Computed values

## (1 0 2)-oriented tetragonal CaNd2Os3Si9 surface (I4mm, #107)
r²SCAN results
surface formation energy: 1.47 J/m²

## (11-20)-oriented CuPt-ordered GaSb0.5As0.5 surface (R3m, #160)
r²SCAN+rVV10 results
surface formation energy: 0.68 J/m²